DFT results

With RPBE on r2SCAN geometries, we obtain for one impact of a neutral 50 eV Ar atom on Cl:Si0.5Ge0.5(100)-2×1 with one terminal Cl on each of the two atoms of every dimer (incident along the normal, aimed at a point 0.1 Å from the middle of the widest gap between the top atoms, on a line that passes 1.85 Å from Ge 1.2 Å below the top and 0.23 Å from Ge 2.5 Å below the top, slab at 0 K, at the moment of the greatest force on the projectile) (remark: not checked against measurements; one trajectory, not a mean) an E_pot relative to the resting slab plus the isolated projectile of 34.80 eV.
Calculations on copper diffusion via vacancies in MoSi2 (I4/mmm, tetragonal) (on Mo's site, paired with a vacancy of Mo) with r²SCAN yield a copper Bader net charge in the minimum-energy state of -0.01 e, a Cu magnetic moment in the lowest-energy configuration of 0.0 μB, a defect relaxation volume in the ground state of -2.9 Å³, a minimum Cu-Si distance in the ground state of 2.53 Å and a minimum Cu-Mo distance in the ground state of 3.12 Å.
Calculations on palladium atoms randomly occupying silicon lattice sites in Pd2Si (P-62m, hexagonal) (5.8 per 100 lattice sites, or 17% of the Si sites) with PBEsol (remark: part may come from the host's own distortion; many defects may have changed form on relaxing) yield an rms displacement u_rms of atoms from their lattice sites of 0.42 Å and a largest principal strain against the perfect crystal at equal volume (in any cell, uncertain by up to 2 points) of 2.9 %.
Calculations on adsorbed AlHF2 on Al/Rh-terminated RhAl(110) with rev-vdW-DF2 yield an adsorption-induced change in zero-point energy of 0.02 eV, a net charge of the adsorbed species by Bader analysis of 0.13 e, a Δφ on adsorption at 1.01 nm² per adsorbate of 0.56 eV and a wavenumber of the stiffest harmonic adsorbate mode of 1753 cm-1.
Calculations on InGaZnO4 (R3m) with [W_In] = 7.7×10²⁰ cm⁻³ (6.25% of all In sites) (crystal with Ga and Zn in separate layers, periodic array of neutral dopants, at the undoped r2SCAN lattice, site symmetry 3m, no spin-orbit coupling) with TASK on r2SCAN geometries (remark: not checked against measurements) yield a computed Eg (undoped host) of 2.672 eV.
With PBEsol + defect scattering theory, we obtain for a vacancy on the rhodium sublattice in RhSi (Pnma, orthorhombic) (remark: not checked against measurements; only the initial slope, as a whole at.% may add far less) a direction-averaged residual resistivity per atomic percent in the dilute limit of 89.7 μΩ cm per at.%.
Calculations on tetragonal HfO2:Sn (P42/nmc, Sn at 3.12% of cations) (stress-free, one quasi-random Hf31SnO64 cell) with HSE06 (remark: not checked against measurements) yield a shortest cell edge in the pseudocubic setting of 5.060 Å, a middle pseudocubic lattice parameter of 5.060 Å and a longest pseudocubic lattice parameter of 5.199 Å.
With rev-vdW-DF2, we obtain for CH2C adsorbed on an aluminum-terminated γ-TiAl(110) slab (remark: this method missed its lab check) a formation energy with CH4(g) and H2(g) as reference states of 2.02 eV.
Calculations on gaseous OF2 (name: oxygen difluoride) with ωB97M-V//ωB97X-D3(BJ) yield an O 2p weight in the added electron's orbital for the strongly elongated anion of 85 %, a F 2p weight in the added electron's orbital for the strongly elongated anion of 14 % and a root-mean-square radius of the extra electron's orbital in the much stretched anion of 1.0 Å.
With rev-vdW-DF2//r2SCAN+rVV10, we obtain for HBr adsorption on Si(100)-2×1 with a single Cl on each atom of every dimer (coverage 0.85 per nm², intact) (remark: not checked against measurements) a binding energy to the surface (negative if bound) of -0.14 eV.
With HSE06 on r2SCAN geometries, we obtain for an O atom (bonded to 1 In, 1 Ga and 2 Zn; 3.26 Å from the defect) at an O vacancy holding one H (charge +1; as H on metal; the missing O was bonded to 2 In, 1 Ga and 1 Zn; nearest metals Ga at 2.0 Å, In at 2.3 Å, Zn at 2.3 Å, In at 2.4 Å and Zn at 3.3 Å) in amorphous InGaZnO4 (remark: such values missed their lab check; a learned potential made the glass) a ¹⁷O NMR quadrupolar coupling parameter C_Q of -2.53 MHz.
Calculations on the reaction Ti(CH3)2Cp2(g) + 2 SiH2Cl2(g) → TiSi2(s) + 12/5 CpH(g) + 4/5 H2(g) + 4 HCl(g) with r2SCAN+rVV10//rev-vdW-DF2 (remark: this method missed its lab check, putting depositions too far uphill) yield an E_elec(products) − E_elec(reactants) of 4.78 eV, a reaction free energy at 200 °C with each gas at 1 bar of 1.89 eV, a reaction free energy at 300 °C with each gas at 1 bar of 1.35 eV and a reaction free energy at 400 °C with each gas at 1 bar of 0.81 eV.
With TASK, we obtain for an O vacancy with added 2 H near the interface of amorphous HfO2 on amorphous InGaZn4O7 (0.9 Å into the amorphous InGaZn4O7 from interface 2) (remark: one site in one model; a metastable level in HSE06; the glass itself may hold the carrier; a nearby site is lower; a lower state of another sort isn't counted; the same calculation in HSE06 missed its lab check) a +1/0 CTL referenced to the VBM of amorphous InGaZn4O7 of 1.64 eV.
With rev-vdW-DF2//r2SCAN+rVV10, we obtain for tetrakis(dimethylamido)hafnium adsorbed on a full inhibitor layer of bis(dimethylamino)dimethylsilane (bound by SiMe2(NMe2)2 + H* → SiC4H12N* + C2H7N; 1.8 per nm²) on a-Al2O3 with a surface OH coverage of 7.2 per nm² (1.11 nm² cell) (remark: not checked against measurements; one patch of a glass that a learned potential made; the slab has a lower form) a molecular E_ads, negative for exothermic adsorption of -0.55 eV.
Calculations on Ta2N (P-31m, trigonal) with rev-vdW-DF2 yield a highest phonon wavenumber, LO-TO splitting not included of 625 cm-1, a phonon zero-point energy of 0.055 eV/atom and a vibrational contribution to the molar entropy at 298 K, per mole of formula units of 75.7 J/(mol K).
With ωB97M-V//ωB97X-D3(BJ), we obtain for the gas-phase dissociation LaH(NHMe)2⁻ → La(NHMe)2⁻ + H (remark: not checked against measurements) a 0 K dissociation energy of 2.63 eV.